Calculated properties

Within DFT-r2SCAN, Pca2₁ HfO2 with 6.25% Y on cation sites, compensated by vacancies on 1.56% of O sites (-1% biaxially strained (111) film, disorder represented by a single Hf30Y2O63 SQS, concerted polarization flip via Pbcm as the oxygens pass between cations from one side of their plane to the other) (remark: the same calculation in r2SCAN+rVV10 missed its lab check; real films switch at far lower fields) is found to have a homogeneous-switching coercive field from the path's steepest slope, forward of 18.9 MV/cm and an intrinsic switching field from the maximum slope of the energy path, backward of 18.6 MV/cm.
Within PW6B95-D3(BJ)//ωB97X-D3(BJ), the product complex of the gas-phase ligand exchange InH2(CH3) + AlH3 → InH3 + AlH2(CH3) (singlet) (remark: not checked against measurements) is found to have a ΔH_298 with respect to the isolated reactants of -143.3 kJ/mol.
Fe_{i} migration in anatase TiO2 (path: the lowest for long-range travel, charge +3) was studied in DFT-r2SCAN (remark: the supercell may bias an open shell's anisotropy; not checked against measurements), where its dE_m/dε for in-plane biaxial strain, (001) plane (ε > 0 in tension) equals 58 meV/%, its (∂E_m/∂ε)_min over orientations, uniaxial stress along [100], tension positive equals -48 meV/% and its highest change in migration barrier per unit tensile strain over all orientations, uniaxial stress along [100] equals 95 meV/%.
Ge–Ge bond cleavage by water in the Ge cluster model GeH2(GeH3)-GeH3 in the aqueous phase (in pure water, 6 extra waters treated explicitly, direct reaction without adduct formation, not the most favorable pathway found) was studied in LC-ωPBE-D3(BJ)/SMD//B3LYP-D4 (remark: this method missed its lab check; ωB97M-V's barriers for Ge and SiGe are far above those from measured etch rates), where its ΔG‡(25 °C, largest rise from reactants or any earlier minimum) equals 176.3 kJ/mol.
Within ωB97X-D3(BJ), the vapor-phase oxidative addition (OA) step Pt(CH2CHCH2)2 + N2H4 → Pt(CH2CHCH2)2(NH2)2 is found to have a q(Pt) (Hirshfeld, reactant 1) of 0.27 e, a length of the N-N bond of the second reactant that undergoes reaction of 1.42 angstrom, a N-N Mayer bond order (reacting bond, second reactant) of 1.08 and a Hirshfeld charge of the reacting N atom in the second reactant of -0.23 e.
The V_{Ga}-In_{Ga} associate in GaN (charge state -3) was studied in DFT-r2SCAN (remark: such values missed their lab check, which had only other elements), where its initial-state Ga 2p BE shift vs. the perfect crystal (avg. of 4 atoms, 2.8 Å from defect center) equals -1.44 eV, its initial-state Ga 2p BE shift vs. the perfect crystal (avg. of 2 atoms, 3.5 Å from defect center) equals -1.38 eV, its initial-state Ga 2p core-level binding energy shift relative to the pristine crystal for an atom 3.9 Å from the defect center equals -1.38 eV, its initial-state Ga 2p core-level binding energy shift relative to the pristine crystal for an atom 4.1 Å from the defect center equals -1.34 eV and its initial-state Ga 2p BE shift vs. the perfect crystal (avg. of 2 atoms, 4.5 Å from defect center) equals -1.35 eV.
Within PBEsol ΔSCF on r²SCAN geometries, the Sr_{Hf}-S_{O} associate in m-HfO2 (charge -2, on the O site with 3 Hf at 2.04 to 2.14 Å, atom: Sr with 6 O at 2.28 to 2.51 Å and 1 S at 2.77 Å, part of the defect) (remark: such values missed their lab check, which had only other elements) is found to have a Sr 3d core-level binding energy shift relative to substitutional Sr on the Hf site in charge state -2 of 0.15 eV.
An ordered monolayer of the thiol C7H8S (R-SH → RS* + ½ H2, R = benzyl) on clean Mo(110) single-crystal surface (grafting density 4.09 molecules/nm², 2 per simulation cell) was studied in rev-vdW-DF2 (remark: not checked against measurements), where its grafting energy per molecule from the vapour onto the ungrafted surface (favourable when negative) equals -2.90 eV, its ΔE_rxn per unit area (vs uncoated surface + gas, negative if exothermic) equals -11.8 eV/nm² and its φ (uncoated substrate) equals 4.84 eV.
Within DFT-r2SCAN, an O atom (bonded to 1 In and 2 Ga; 3.97 Å from the defect) at an O vacancy holding two H (charge +2; as one H on metal and a hydroxyl; the missing O was bonded to 3 Ga; nearest metals Ga at 2.0 Å, Ga at 2.1 Å, Ga at 2.3 Å, Ga at 2.8 Å and Ga at 3.1 Å) in non-crystalline In-Ga oxide of metal composition In:Ga = 1:2 (remark: not checked against measurements; a learned potential made the glass; without the cell's charged background, about 0.2 eV higher per unit of positive charge; with the core hole its sign may differ) is found to have an initial-state contribution to the O 1s binding energy shift from the average over O atoms in the defect-free film of -0.15 eV and an initial-state O 1s core-level binding energy shift relative to the same atom in the defect-free structure of 0.18 eV.
the reaction Rh(CH2CHCH2)* → Rh* + CH2CHCH2* on Al/Rh-terminated RhAl(110) precovered with 3.0 I per nm² (surface cell area 1.01 nm²) was studied in rev-vdW-DF2 (remark: this method missed its lab check on clean surfaces' barriers; DFT didn't follow the whole path), where its activation energy from the adsorbed reactant equals 1.24 eV, its E_TS − E(separately adsorbed products) equals 1.03 eV and its ΔE_a,app (covered − clean), with gas-phase reference states equals -0.28 eV.
Within binary-encounter-Bethe (BEB) theory on G0W0 levels//ωB97X-D3(BJ), gaseous AlH2(hmds) (name: (bis(trimethylsilyl)amido)dihydridoaluminium) (remark: not checked against measurements) is found to have an electron-impact TICS at 10 eV of 0.109 Å², an electron-impact TICS at 12 eV of 1.05 Å², an electron-impact TICS at 15 eV of 4.53 Å², an electron-impact TICS at 20 eV of 12.5 Å², an electron-impact TICS at 30 eV of 23.2 Å² and an electron-impact TICS at 50 eV of 31.0 Å².
A Si atom (in Cl3Si; bonded to 3 Cl, and to O of the surface) of reacted SiHCl3 (split into Cl3HOSi (with OH from the slab, with no bond to the surface) and H (on Ge)) on OH/H-terminated Ge(100)-(2×1) (one of each per dimer, all OH on the same side of the dimer row) (adsorption density 0.78 nm⁻²) was studied in r²SCAN+rVV10 (remark: other products may be lower), where its Si-Cl bond length (min) equals 2.03 angstrom, its largest bonded Si–Cl distance equals 2.04 angstrom, its silicon–oxygen bond distance to the surface equals 1.60 angstrom and its z − z(top heavy atom of the adsorbate-free surface) equals 1.7 angstrom.
the gas-phase dissociation Hf(OMe)3(OSiMe3) → Hf(OMe)2(OSiMe3) + OCH3 was studied in PBE0-D3(BJ)//ωB97X-D3(BJ) (remark: not checked against measurements), where its bond cleavage energy at 0 K equals 4.93 eV.
Within DFT (LDA), rock salt GaN with Li on 8.33% of the cation sites and Zr on 16.7% of the cation sites (stress-free, one quasi-random Ga36Zr8Li4N48 cell) (remark: the same calculation in HSE06 missed its lab check) is found to have a computed electronic band gap (counting any defect levels) of 1.70 eV.
Within transition-state theory on r²SCAN+rVV10, the etch step (*N)2(*NH)Si(OH) + HF(g) + H2O(g) → (*N)2SiF(OH)···*NH2 + H2O(g) (HF adding across the Si-N back bond (to *NH), with H2O as the proton's relay) on β-Si3N4(0001) surface with 6.0 NH2 groups and 6.0 NH groups per nm² (1.50 nm² surface cell) (remark: this method missed its lab check on barriers; a proton is already shared or passed in the adsorbed state; the products lie above the transition state) is found to have a log base 10 of the per-second reaction rate constant of the adsorbed species at 25 °C of -10.1, a log base 10 of the per-second reaction rate constant of the adsorbed species at 250 °C of -0.7 and a log base 10 of the per-second reaction rate constant of the adsorbed species at 600 °C of 4.3.
Within r²SCAN on r²SCAN+rVV10 geometries, the adsorbed product of the step NH3 → NH2* + H* (NH3 dissociates at a bond to H) on bare Cu(111) (coverage 1.14 per nm²) (remark: the product may have lower forms) is found to have a post-adsorption work function φ of 4.42 eV.
Li on Al's site next to Mg on Al's site in wurtzite AlN in P63mc (charge -1, spin 1, about Cs symmetry, nucleus: Al with 4 N at 1.84 to 1.90 Å, 3.87 Å from the atom with the most spin, mean of 2 alike) was studied in DFT-HSE06 (remark: the isotropic part lacks core polarization), where its ²⁷Al Fermi contact coupling A_iso equals -13.3 MHz and its axial part b of the aluminum-27 hyperfine interaction (A∥ = A_iso + 2b) equals 0.58 MHz.
The reaction S-S + H2O → S-OH + H-S of one molecule with one S-S bond in glassy GeS2 (at one 2.06 Å bond picked as typical, with the attacked S bonded to 1 S and 1 Ge, and the leaving S to 1 S and 1 Ge at an angle of 102° to the bond, at the transition state) was studied in r²SCAN+rVV10 (remark: a learned potential made the glass; the highest of 2 saddles), where its QTAIM charge of the attacked S center equals 0.27 e, its Bader effective charge of the departing S atom equals -0.14 e, its partial charge (Bader) on the molecule's O equals -1.11 e and its QTAIM charge of the transferred H atom equals 0.06 e.
Within DFT-r2SCAN, an indium dangling bond with two P neighbours and one O neighbour plus an added Cl atom, near an Al2O3/InP(001) (In-terminated) interface (0.4 Å deep in InP, from interface 1 at its cation-terminated top (001) face bordering Al2O3) (remark: one site in one model; shallow levels aren't counted; a lower structure may be missing; the passivant also bonds to other atoms) is found to have a q (E_VBM ≤ E_F ≤ E_CBM, InP) of 0.00 e.
Within LAK on r²SCAN geometries, an O atom (bonded to 1 In, 1 Ga and 1 Zn; 1.97 Å from the defect) at interstitial H (charge +1; as a hydroxyl; nearest metals Zn at 2.4 Å, Zn at 2.4 Å, Zn at 2.6 Å, Ga at 2.8 Å and Zn at 2.8 Å) in amorphous mixed oxide of indium, gallium and zinc in the atomic proportions 1:3:6 (remark: such values missed their lab check; a learned potential made the glass; includes a lasting rearrangement of the glass) is found to have a ¹⁷O quadrupole coupling C_Q (eQV_zz/h) of 3.18 MHz.
Within PBEsol on HSE06 geometries, Hf_{Mg} in MgO (charge +1, spin 1/2, about D4h symmetry, nucleus: Mg with 6 O at 2.08 to 2.14 Å, 3.02 Å from the atom with the most spin, mean of 4 alike) (remark: not a gapped ground state in this method) is found to have a ²⁵Mg quadrupolar coupling constant C_Q of 1.23 MHz and a net unpaired spin inside the atomic Voronoi polyhedron of 0.012 electrons.
Within r²SCAN+rVV10, Se-for-anion substituted P42/nmc ZrO2, 3.12% of the anion sites (unstrained Zr32O62Se2 supercell) (remark: this method missed its lab check; the tetragonal cell is distorted, and is tetragonal only on average) is found to have a total energy difference with respect to the polar Pca2_1 polymorph of 25.5 meV per formula unit.
The etch step (*O)3Si(OH) + H2O(g) + H2O(g) → (*O)2Si(OH)2 + *OH + H2O(g) (H2O breaking the Si-O back bond, with a second H2O as the proton's relay) on SiO2 (amorphous, free surface OH: 1.4 nm⁻²) (initial d(Si-O) = 1.62, 1.64, 1.64, 1.66 Å at the reacting Si, 1.66 Å bond broken, cell area 1.45 nm²) was studied in RPBE//r²SCAN+rVV10 (remark: r2SCAN+rVV10 missed its lab check on barriers; a higher saddle may lie on the way; one patch of a glass that a learned potential made; one site of one small amorphous model; the barrier may be largely the molecule's release from another site; the surface is metastable, as it has a lower form), where its barrier height ΔE‡ above the adsorbed pre-reaction complex equals 1.75 eV, its transition-state energy minus the sum of the isolated reactant energies equals 0.81 eV and its reverse barrier from the adsorbed products equals 2.14 eV.
a single N2 molecule in an interstitial position in amorphous 1:1 In-Zn oxide was studied in HISS (remark: a learned potential made the glass; not checked against measurements; a lower hop is often missed; one hop doesn't show how mobile it is), where its standard deviation across sites next to voids of the minimum single-jump diffusion barrier of N2 (q = 0) equals 0.86 eV.